* Na2Ag5CuO8 (P-4m2): DFT-r2SCAN density 6.62 g/cm³, energy above competing phases 15 meV/atom, cohesive energy 3.27 eV/atom, states at Fermi level 0.35 per eV per atom
* orthorhombic Pb₁₂Ti₁₁TcO₃₅F (#42): DFT-r2SCAN density 7.61 g/cm³, energy above competing phases 21 meV/atom, cohesive energy 5.66 eV/atom
* orthorhombic TiGeO₄ (#65): DFT-r2SCAN density 5.17 g/cm³, energy above competing phases 15 meV/atom, cohesive energy 5.88 eV/atom
* NaNd12Te14 (Pmm2): r2SCAN+rVV10 density 6.50 g/cm³, energy above competing phases 38 meV/atom, states at Fermi level 0.47 per eV per atom
* monoclinic Ga₄O₅F₂ (#12): r2SCAN+rVV10 density 5.68 g/cm³, cohesive energy 4.82 eV/atom
* orthorhombic Pb₁₂Ti₁₁RuO₃₅F (#42): DFT-r2SCAN density 7.87 g/cm³, energy above competing phases 18 meV/atom, cohesive energy 5.64 eV/atom
* orthorhombic RbCuSe (#62): r2SCAN+rVV10 density 4.40 g/cm³, energy above competing phases 42 meV/atom, cohesive energy 3.31 eV/atom
* orthorhombic MgCd₃O₄ (#31): DFT-r2SCAN density 5.88 g/cm³, energy above competing phases 88 meV/atom, cohesive energy 3.63 eV/atom
* CsZr12Si12Te8Se4I (Cmmm): r2SCAN+rVV10 density 5.89 g/cm³, cohesive energy 5.33 eV/atom, states at Fermi level 0.159 per eV per atom
* orthorhombic Na₃BeZn₂P₃ (#63): DFT-r2SCAN density 2.95 g/cm³, energy above competing phases 1 meV/atom, cohesive energy 2.81 eV/atom
* monoclinic Ra₂P₂S₆ (#14): DFT-r2SCAN density 4.29 g/cm³, energy above competing phases -63 meV/atom, cohesive energy 4.10 eV/atom
* LaSbTe (P4/nmm): r2SCAN+D4 density 6.89 g/cm³, energy above competing phases 7 meV/atom, states at Fermi level 0.22 per eV per atom
* orthorhombic Zr₃Re₂OsSi₂B (#38): DFT-r2SCAN density 11.05 g/cm³, energy above competing phases 43 meV/atom, cohesive energy 6.98 eV/atom, states at Fermi level 0.31 per eV per atom
* orthorhombic MnHfO₃ (#32): r2SCAN+U density 7.53 g/cm³, energy above competing phases 19 meV/atom
* NaCl-type LuH: DFT-r2SCAN density 10.83 g/cm³, cohesive energy 3.63 eV/atom, states at Fermi level 0.673 per eV per atom
* Co2SeS3 (P21): DFT-r2SCAN density 5.47 g/cm³, energy above competing phases 22 meV/atom, cohesive energy 3.88 eV/atom, states at Fermi level 0.27 per eV per atom
* CsRh8Be2Al4Te2 (P4/mmm): DFT-r2SCAN density 7.73 g/cm³, energy above competing phases 21 meV/atom, cohesive energy 5.04 eV/atom, states at Fermi level 0.25 per eV per atom
* cubic ScAg₃Hg₄ (#229): DFT-r2SCAN density 11.91 g/cm³, energy above competing phases 121 meV/atom, cohesive energy 1.84 eV/atom, states at Fermi level 0.69 per eV per atom
* hexagonal TlNb₈P₄Se₈ (#187): r2SCAN+rVV10 density 6.03 g/cm³, cohesive energy 5.39 eV/atom, states at Fermi level 0.52 per eV per atom
* cubic Cu₄Pd₁₂Se₃S₄ (#217): DFT-r2SCAN density 8.69 g/cm³, energy above competing phases 29 meV/atom, cohesive energy 3.94 eV/atom, states at Fermi level 0.34 per eV per atom
* monoclinic Co₁₅OsAl₁₅B (#8): DFT-r2SCAN density 6.86 g/cm³, energy above competing phases 55 meV/atom, cohesive energy 4.81 eV/atom, states at Fermi level 0.16 per eV per atom
* cubic Ac₃SbTe₃ (#198): r2SCAN+rVV10 density 7.95 g/cm³, energy above competing phases -30 meV/atom, cohesive energy 4.95 eV/atom
* hexagonal InBO₃ (#182): DFT-r2SCAN density 5.42 g/cm³, cohesive energy 5.66 eV/atom
* trigonal Li₂Co₃O₆ (#164): r2SCAN+U+rVV10 density 5.14 g/cm³, energy above competing phases 70 meV/atom